DFT results

Task: estimate the DFT (PBEsol) result for T1-Mo5Si3 (geometry optimized at the r²SCAN level).
Answer: product ρλ of resistivity and mean free path (constant mean free path, along a) 15.1 ×10⁻¹⁶ Ω m², product ρλ of resistivity and mean free path (constant mean free path, along c) 16.7 ×10⁻¹⁶ Ω m² and product ρλ of resistivity and mean free path (constant mean free path, from the conductivity's mean over directions) 15.6 ×10⁻¹⁶ Ω m²

Q: What does DFT (PBEsol) give for TaNi2Te3 (P21/m) (r2SCAN structure, axes b < a < c) (remark: without dispersion, so weakly bound layers or chains may lie too far apart)?
A: The product ρλ of resistivity and mean free path (constant mean free path, from the conductivity's mean over directions) is 47.6 ×10⁻¹⁶ Ω m².

Task: estimate the LAK result for NaCu4Sb2 (R-3m) (r2SCAN structure).
Answer: product ρλ of resistivity and mean free path (constant mean free path, along a) 14.2 ×10⁻¹⁶ Ω m², product ρλ of resistivity and mean free path (constant mean free path, along c) 954 ×10⁻¹⁶ Ω m² and product ρλ of resistivity and mean free path (constant mean free path, from the conductivity's mean over directions) 21.2 ×10⁻¹⁶ Ω m²

Task: estimate the HSE06 hybrid DFT result for D022-TiGa3 (I4/mmm) (r2SCAN structure).
Answer: product ρλ of resistivity and mean free path (constant mean free path, along a) 14.1 ×10⁻¹⁶ Ω m², product ρλ of resistivity and mean free path (constant mean free path, along c) 15.2 ×10⁻¹⁶ Ω m² and product ρλ of resistivity and mean free path (constant mean free path, from the conductivity's mean over directions) 14.4 ×10⁻¹⁶ Ω m²

Task: estimate the TASK result for V2B3 (Cmcm) (remark: not checked against measurements).
Answer: product ρλ of resistivity and mean free path (constant mean free path, along a) 10.3 ×10⁻¹⁶ Ω m², product ρλ of resistivity and mean free path (constant mean free path, along b) 13.0 ×10⁻¹⁶ Ω m², product ρλ of resistivity and mean free path (constant mean free path, along c) 8.24 ×10⁻¹⁶ Ω m² and product ρλ of resistivity and mean free path (constant mean free path, averaged over directions) 10.1 ×10⁻¹⁶ Ω m²

Task: estimate the LAK result for Au2Al (Pnma) (r2SCAN structure, axes b < a < c).
Answer: product ρλ of resistivity and mean free path (constant mean free path, along a) 14.5 ×10⁻¹⁶ Ω m², product ρλ of resistivity and mean free path (constant mean free path, along b) 12.0 ×10⁻¹⁶ Ω m², product ρλ of resistivity and mean free path (constant mean free path, along c) 22.0 ×10⁻¹⁶ Ω m² and product ρλ of resistivity and mean free path (constant mean free path, from the conductivity's mean over directions) 15.2 ×10⁻¹⁶ Ω m²

Task: estimate the LAK result for La3Os (Pnma) (r2SCAN cell and atomic positions, with b > a > c).
Answer: product ρλ of resistivity and mean free path (constant mean free path, along a) 36.3 ×10⁻¹⁶ Ω m², product ρλ of resistivity and mean free path (constant mean free path, along b) 28.5 ×10⁻¹⁶ Ω m², product ρλ of resistivity and mean free path (constant mean free path, along c) 43.8 ×10⁻¹⁶ Ω m² and product ρλ of resistivity and mean free path (constant mean free path, from the conductivity's mean over directions) 35.1 ×10⁻¹⁶ Ω m²

Q: What does r2SCAN meta-GGA give for Ba5Al5Pb (P-6m2) (geometry optimized at the r²SCAN level)?
A: The product ρλ of resistivity and mean free path (constant mean free path, along a) is 44.2 ×10⁻¹⁶ Ω m², the product ρλ of resistivity and mean free path (constant mean free path, along c) is 51.9 ×10⁻¹⁶ Ω m² and the product ρλ of resistivity and mean free path (constant mean free path, from the conductivity's mean over directions) is 46.5 ×10⁻¹⁶ Ω m².

Task: estimate the DFT (PBEsol) result for Zr5Sn3Si (P63/mcm) (geometry optimized at the r²SCAN level).
Answer: product ρλ of resistivity and mean free path (constant mean free path, along a) 35.8 ×10⁻¹⁶ Ω m², product ρλ of resistivity and mean free path (constant mean free path, along c) 13.7 ×10⁻¹⁶ Ω m² and product ρλ of resistivity and mean free path (constant mean free path, from the conductivity's mean over directions) 23.3 ×10⁻¹⁶ Ω m²

Q: What does r2SCAN + SOC give for Ca5Ag3 (I4/mcm) (geometry optimized at the r²SCAN level)?
A: The product ρλ of resistivity and mean free path (constant mean free path, along a) is 20.3 ×10⁻¹⁶ Ω m², the product ρλ of resistivity and mean free path (constant mean free path, along c) is 24.0 ×10⁻¹⁶ Ω m² and the product ρλ of resistivity and mean free path (constant mean free path, from the conductivity's mean over directions) is 21.4 ×10⁻¹⁶ Ω m².

Task: estimate the r2SCAN meta-GGA result for LuNiAl (P-62m) (r2SCAN structure).
Answer: product ρλ of resistivity and mean free path (constant mean free path, along a) 17.4 ×10⁻¹⁶ Ω m², product ρλ of resistivity and mean free path (constant mean free path, along c) 7.23 ×10⁻¹⁶ Ω m² and product ρλ of resistivity and mean free path (constant mean free path, from the conductivity's mean over directions) 11.8 ×10⁻¹⁶ Ω m²

Task: estimate the r2SCAN + SOC result for YIrGe (Pnma) (r2SCAN-relaxed structure, b < a < c).
Answer: product ρλ of resistivity and mean free path (constant mean free path, along a) 41.9 ×10⁻¹⁶ Ω m², product ρλ of resistivity and mean free path (constant mean free path, along b) 24.6 ×10⁻¹⁶ Ω m², product ρλ of resistivity and mean free path (constant mean free path, along c) 33.2 ×10⁻¹⁶ Ω m² and product ρλ of resistivity and mean free path (constant mean free path, from the conductivity's mean over directions) 31.7 ×10⁻¹⁶ Ω m²